* C8H16CuN4O2 (P-1): r2SCAN+rVV10 shortest H–C bond length 1.09 Å, shortest N–C bond length 1.19 Å, shortest C–O bond length 1.20 Å, shortest N–Cu bond length 1.93 Å
* Zr2Ni2Cu2GaAl (P-4m2): r²SCAN shortest Ni–Al bond length 2.64 Å, shortest Zr–Ni bond length 2.64 Å, shortest Zr–Cu bond length 2.65 Å, shortest Cu–Ga bond length 2.66 Å